Simulation summary

Compound & Space group & System & Theory & Remark & Result \\
\hline
Re & P63/mmc & in shear on (0001) along [1-100], other stresses relaxed & RPBE & in r2SCAN the structure is unstable, or nearly so, even before it's strained & true stress in shear at 8.8% strain 10.1 GPa; true stress in shear at 9.2% strain 9.87 GPa; true stress in shear at 9.6% strain 9.40 GPa; true stress in shear at 10.5% strain 8.63 GPa \\
EtCp-covered Ir(211) surface (1.6 ligands/nm²) with one O adatom added & - & in-plane cell area 1.82 nm² & optB88-vdW//rev-vdW-DF2 & the same calculation in rev-vdW-DF2 missed its lab check on clean surfaces & ΔE$_f$ [H$_2$O(g)/H$_2$(g) reference] -0.32 eV \\
beta-Ga2O3 & C2/m & C on O's site next to S on O's site, charge +1, spin 1/2, on the O site with 3 Ga at a mean 1.91 Å and the O site with 3 Ga at a mean 1.91 Å, about C1 symmetry, nucleus: Ga with 5 O at 1.92 to 2.03 Å, 4.29 Å from the atom with the most spin & PBEsol on HSE06 geometries & this charge is never the stable one & nuclear quadrupole coupling constant (NQCC) of gallium-69 24.0 MHz; spin density integrated over the atom's Voronoi cell 0.016 electrons \\
Ni_i in a-C:H with 36 at.% H & - & defect charge +1, energetically preferred site of each cell, arithmetic mean over cells & r²SCAN & this method missed its lab check; the glass is a bond-switching model & nearest-neighbor distance of Ni 1.94 Å \\
the aqueous cleavage of the Si-O bond of SiF3-OSiF3 (a cluster model of SiO2) by water (helped by H3PO4) & - & 3 further explicit waters, etchant at 1 mol/L, an alternative to the lowest path found, associative path & ωB97M-V/C-PCM//B3LYP-D4 & this method missed its lab check; rough, as a constrained structure stands in for a saddle; the vibrations don't confirm a saddle & overall free-energy barrier ΔG‡ (25 °C, largest climb from the reactants or any earlier minimum) 37.9 kJ mol⁻¹ \\
aqueous conversion of [LaBr(H2O)7]²⁺ (square antiprismatic, singlet) to [LaBr(H2O)9]²⁺ (bicapped square antiprismatic, singlet) & - & equation balanced using liquid H2O & r2SCAN-D4/SMD//B3LYP-D4 with no outer waters & not checked against measurements & change in standard Gibbs free energy at 25 °C 12.0 kJ mol⁻¹ \\
reaction of the OH⁻ anion with SiH$_2$F–GeH$_3$ (model compound for SiGe) that cleaves the Si–Ge linkage in water & - & with 3 extra explicit water molecules and 1 M etchant, via an associative route & ωB97M-V/SMD//B3LYP-D4 & this method missed its lab check; the change with temperature is unreliable; rough, as its top isn't a saddle; ωB97M-V's barriers for Ge and SiGe are far above those from measured etch rates & log10 k (Eyring, per bond, k in s⁻¹, 80 °C, 1 M etchant) 7.0 \\
GaN:P (P63mc, [P] = 2.7×10²¹ cm⁻³, 6.25% of N sites) & - & periodic neutral impurities, r2SCAN lattice of the undoped host, spin-orbit coupling neglected & r²SCAN & not checked against measurements & rms electron–impurity matrix element times supercell volume at momentum transfer 0.61 Å⁻¹, 1.21 eV from the band edge 35 eV Å³ \\
amorphous In-Zn oxide (In:Zn = 5:1) & - & Zn atom (bonded to 3 O; to 4 O without the defect; 1.61 Å from the defect) at an O vacancy with one H 2.3 Å away (charge -1; as H on metal; the missing O was bonded to 1 In and 2 Zn; the metals nearest to the vacant site are Zn at 1.5 Å, Zn at 1.6 Å, In at 1.8 Å, In at 3.0 Å and In at 3.7 Å) & r²SCAN & such values missed their lab check; a learned potential made the glass; it may ionize in a larger cell; metals trap two of the electrons, and in HSE06 such forms are almost never as stable as charge +1 & ⁶⁷Zn C_Q -14.4 MHz; asymmetry η$_Q$ of the quadrupole coupling tensor 0.44 \\
RhO(chd)* dissociation to RhO* + chd* on the (100) surface of rhodium & - & chd: 1,3-cyclohexadiene & rev-vdW-DF2 & this method puts whole depositions too far uphill & reaction energy with each species adsorbed separately -0.06 eV \\
amorphous multicomponent oxide with In, Ga and Zn cations in a mole ratio of 1:3:6 & - & Zn atom (bonded to 3 O and 1 H; to 4 O without the defect; 1.69 Å from the defect) at an O vacancy holding one H (charge +1; as H on metal; the missing O was bonded to 1 Ga and 3 Zn; nearest metals Zn at 1.8 Å, Zn at 1.8 Å, Zn at 2.7 Å, Zn at 2.9 Å and Ga at 2.9 Å) & r²SCAN & such values missed their lab check; a learned potential made the glass; includes a lasting rearrangement of the glass & ⁶⁷Zn C_Q -20.5 MHz; asymmetry η$_Q$ of the quadrupole coupling tensor 0.75 \\
3C-SiC:Se (F-43m, [Se] = 3.0×10²¹ cm⁻³, 6.25% of C sites) & - & periodic neutral impurities, r2SCAN lattice of the undoped host, spin-orbit coupling neglected & HSE06 on r2SCAN geometries & not checked against measurements & doping-induced energy shift of the bottom level of the split CB edge manifold -1.458 eV; spectral weight of the lowest level formed by splitting of the conduction band edge E$_c$ 32 %; energy shift on doping of the second-lowest component of the split conduction band minimum 0.029 eV; spectral weight carried by the second-lowest level arising from the conduction-band-edge splitting 66 % \\
the reaction SiCl4* → SiCl3* + Cl* on Ru/Si-terminated CsCl-type RuSi(110) precovered with 6.2 Cl per nm² & - & 0.97 nm² cell & RPBE//rev-vdW-DF2 & the search may have missed a lower arrangement of the layer; DFT didn't follow the whole path; the reactant is unbound in this method, so this means little & barrier height from the adsorbed reactant to the transition state 2.90 eV \\
4H-SiC & - & substitutional vanadium on the Si site next to substitutional Cl on the C site, 4H polytype, charge +2, spin 1, on the quasi-cubic site of C and the quasi-cubic site of Si, about C3v symmetry, nucleus: V with 4 C at 1.98 to 2.41 Å and 1 Cl at 2.35 Å, part of the defect and with the most spin & r2SCAN on HSE06 geometries & transition-metal guests' couplings missed their lab check; the orbital term is left out, and may be large & isotropic ⁵¹V hyperfine coupling constant -51.9 MHz; dipolar ⁵¹V hyperfine coupling T (A∥ = a$_{iso}$ + 2T) 36.0 MHz \\
ligand redistribution Ti(CH$_3$)Cl$_3$(g) + Al(C$_2$H$_5$)$_3$(g) → Ti(C$_2$H$_5$)(CH$_3$)Cl$_2$(g) + Al(C$_2$H$_5$)$_2$Cl(g) & - & - & PW6B95-D3(BJ)//ωB97X-D3(BJ) & not checked against measurements; DFT didn't confirm the whole path; a lower saddle may exist & singlet TS enthalpy at 298 K with respect to the isolated reactants (step 1 of 2) -34.0 kJ mol⁻¹ \\
otherwise bare InAs(110) & - & reaction AsH3(g) + Cl* → AsH2* + HCl(g) (exchange with a surface group; the molecule's H atom bonds to the surface group's Cl atom, and the rest of the molecule stays on the surface) at a surface In atom, co-adsorbed H on an adjacent As, slab supercell with 1.57 nm² surface area per side & HSE06-D3(BJ)//r2SCAN+rVV10 & not checked against measurements; no saddle was found & activation energy from the adsorbed state 1.41 eV \\